Computed values

monoclinic GaPRu₂(100) surface (space group No. 4) (9.5 Å film) was studied in r2SCAN meta-GGA (remark: doubtful: it includes the strain energy of another functional's geometry), where its surface energy equals 2.12 J/m². Within DFT (PBEsol), a tellurium substitutional on phosphorus (TeP) in cubic ordered GaAs₀.₇₅P₀.₂₅ (space group No. 215) (1 in 4) is found to have a lattice constant a of 5.661 Å, a mean distance from the doped site to its 4 nearest neighbours of 2.699 Å and a change in volume per atom of 3.015 %.